Crystal	Case	Functional	Remark	Result
Rh(110) with one top-layer Rh atom replaced by Ni	-	RPBE on rescaled rev-vdW-DF2 geometries	the same calculation in rev-vdW-DF2 missed its lab check on pure metals	substitution energy relative to bulk Rh and ferromagnetic bulk Ni -0.07 eV; segregation energy ΔE_seg referenced to a like site 5.2 Å beneath the surface (negative values favour this site) -0.19 eV
O solute at the CSL-matched Mo(110)‖Ru(0001) interface	most stable interstitial site, one solute atom per 1.05 nm², matched at 15:16 surface cells, rotated by 24.7°, Ru strained by 3% and 0.9%	r2SCAN	not checked against measurements; an idealized interface, with no sites tried inside the Ru	E_seg vs. interstitial solute in bulk Mo (E_seg < 0: segregation favored) -1.08 eV
CH2CHCHCH2O* + O* → CH2CHCHCHO* + OH* on Ru(0001)	-	harmonic transition-state theory on rev-vdW-DF2	this method missed its lab check on barriers	log10(k_f/s⁻¹) at 200 °C, per site at unit coverages -2.3; log10(k_f/s⁻¹) at 300 °C, per site at unit coverages 0.4; log10(k_f/s⁻¹) at 400 °C, per site at unit coverages 2.3; log10 of the backward rate constant in site⁻¹ s⁻¹ at 300 °C and unit coverages 1.4
melt-quenched amorphous InGaZnO4 (quench rate 3 K/ps)	Zn atom (neighbours O at 1.85, 1.91 and 2.00 Å; nearest metal Ga at 2.87 Å; 1.99 Å from the defect) at an O vacancy (charge +1; the missing O was bonded to 2 In, 1 Ga and 1 Zn; nearest metals Ga at 1.6 Å, Zn at 2.0 Å, In at 2.1 Å, In at 2.5 Å and Zn at 3.3 Å)	LAK on r²SCAN geometries	a learned potential made the glass; this form is never the stable one in HSE06	s contribution to the local spin moment in the PAW sphere 0.008 electrons; p-projected spin density integrated over the atomic PAW sphere 0.034 electrons; d contribution to the atomic spin moment inside the PAW sphere 0.020 electrons